Computed values

compound & case & functional & remark & ΔE relative to the AbbA BcA configuration [meV per unit cell] & van der Waals gap (distance between facing atomic planes) [Å] \\
\hline
HfSSe/GaSe van der Waals bilayer in AbbA CaB stacking, upper HfSSe layer with S facing GaSe, Se facing vacuum and Hf in between & sites lettered from the bottom, anions in capitals, strained to a common lattice & rev-vdW-DF2 & not checked against measurements; sensitive to the choice of valence shells & 13.57 & 3.163 \\